First-principles data

crystal, case, method, remark, result
hexagonal lanthanum oxide, "substitutional carbon impurity at the oxygen site (CO), charge -1, spin 1/2, on the O site with 6 La at a mean 2.73 Å, about D3d symmetry, nucleus: O with 4 La at 2.35 to 2.48 Å, 4.6 Å from the atom with the most spin, mean of 6 alike", PBEsol on HSE06 geometries, -, ¹⁷O isotropic hyperfine coupling constant 0.33 MHz; b(¹⁷O) in A∥ = a + 2b -0.13 MHz; eQV_zz/h at the ¹⁷O nucleus -0.59 MHz; N↑ − N↓ in the atom's Voronoi cell 0.000 electrons
reaction 2 Al(CH3)2Cl(g) + 1/3 [CuI]3(g) → Cu(s) + Al(CH3)2I(g) + Al(CH3)Cl2(g) + CH3(g), -, optB88-vdW//rev-vdW-DF2, "this method missed its lab check, putting depositions too far uphill", "ΔEel for the reaction 1.01 eV; free energy change of the reaction at 200 °C, 1 bar of each gas 0.57 eV; free energy change of the reaction at 300 °C, 1 bar of each gas 0.49 eV; free energy change of the reaction at 400 °C, 1 bar of each gas 0.42 eV"
reaction CoCp2* → Co(cyclo[CCHCHCHCH])(Cp)* + H* on Al/Co-terminated CoAl(110), -, RPBE//rev-vdW-DF2, "the program warned about an electronic state; the reactant is unbound in this method, so this means little", activation barrier relative to the adsorbed reactant 0.10 eV
diamond-cubic germanium, "phosphorus at a substitutional site neighboring a hydrogen interstitial (P_{Ge}–Hᵢ), at the measured lattice, charge 0, C3v symmetry, atom: the defect's P, with 3 Ge as neighbours", r²SCAN, the structure may be metastable in r2SCAN, maximum eigenvalue of the atom's 3×3 on-site Hessian block (all other atoms frozen) 10.6 eV/Å²; on-site force constant along the intermediate principal axis (all other atoms fixed) 10.6 eV/Å²; self-force constant along the softest principal axis with the rest of the lattice frozen 6.85 eV/Å²
rock salt-type AlN:Sc (37.5% of cations), "relaxed lattice parameters and positions (zero stress), one Al₃₀Sc₁₈N₄₈ SQS, no configurational averaging", r²SCAN+rVV10, -, average Bader charge of Al 2.52 e; average Bader charge of Sc 1.89 e; average Bader charge of N -2.29 e
the reaction RhCp(CO)2(g) + 5 NH3(g) → Rh(s) + 5 HCN(g) + 2 CO(g) + 15/2 H2(g), -, ωB97M-V with measured sublimation enthalpies, this method missed its lab check, reaction enthalpy at 298 K 8.77 eV
Br atom elimination from GeOBr upon gas-phase electron capture to leave the GeO⁻ anion, -, B2GP-PLYP-D3(BJ)//ωB97X-D3(BJ), not checked against measurements, thermodynamic threshold energy at 0 K 0.47 eV
"gallium zinc oxide (amorphous, 5 Ga per 1 Zn)", "Ga atom (neighbours O at 1.89, 1.89 and 1.91 Å; H at 1.84 Å; nearest metal Ga at 2.63 Å; 1.7 Å from the defect) at an O vacancy holding one H (charge 0; as H on metal; the missing O was bonded to 3 Ga; nearest metals Ga at 1.7 Å, Ga at 1.9 Å, Ga at 2.1 Å, Ga at 3.4 Å and Ga at 3.5 Å)", HSE06 on r²SCAN geometries, a learned potential made the glass; it may ionize in a larger cell; this form is never the stable one in HSE06, integrated s spin density within the atom's PAW sphere 0.046 electrons; p contribution to the atom's net spin in its projector augmented-wave (PAW) sphere 0.044 electrons; local d spin magnetization in the PAW sphere 0.011 electrons